r²SCAN gives P2Pt2SrY (P-3m1) a N(E_F) including spin-orbit coupling of 0.19 per eV per atom.
r²SCAN gives HfNi9Zn2 (P4/mmm) a N(E_F) including spin-orbit coupling of 0.60 per eV per atom and a cohesion energy calculated with SO coupling of 4.40 eV/atom.
r²SCAN gives B2OsYb (Pnma) a N(E_F) including spin-orbit coupling of 0.54 per eV per atom.
r²SCAN predicts that Ba14Rh3Au6 (Cm) has a N(E_F) including spin-orbit coupling of 0.63 per eV per atom.
r²SCAN+rVV10 gives AmSe6Tl9 (I4/m) a N(E_F) including spin-orbit coupling of 0.18 per eV per atom.
r²SCAN+U predicts that FeHfO6Sr2 (Fm-3m) has a N(E_F) including spin-orbit coupling of 0.13 per eV per atom.
r²SCAN predicts that Ir2Ni4Sr3 (C2/m) has a N(E_F) including spin-orbit coupling of 0.58 per eV per atom.
r²SCAN predicts that CoGePt6 (Fmmm) has a N(E_F) including spin-orbit coupling of 0.68 per eV per atom.
r²SCAN predicts that Ag5Mg2Sn (I4/mmm) has a N(E_F) including spin-orbit coupling of 0.28 per eV per atom.
r²SCAN+U gives CrNi2O6Sn (R3) a N(E_F) including spin-orbit coupling of 0.35 per eV per atom.
r²SCAN predicts that Hf3ZrC2Se2 (P3m1) has a N(E_F) including spin-orbit coupling of 0.16 per eV per atom.
r²SCAN+rVV10 predicts that BiCaIn2 (P4/mmm) has a N(E_F) including spin-orbit coupling of 0.40 per eV per atom.
r²SCAN predicts that Ba3Rh2Sn2 (Pbcm) has a N(E_F) including spin-orbit coupling of 0.56 per eV per atom.
r²SCAN predicts that AgAuZr6 (I4/mmm) has a N(E_F) including spin-orbit coupling of 0.64 per eV per atom.
r²SCAN predicts that Ba3EuIr2O9 (C2/c) has a N(E_F) including spin-orbit coupling of 0.38 per eV per atom.
r²SCAN predicts that GaPd8Te2 (C2/m) has a N(E_F) including spin-orbit coupling of 0.37 per eV per atom.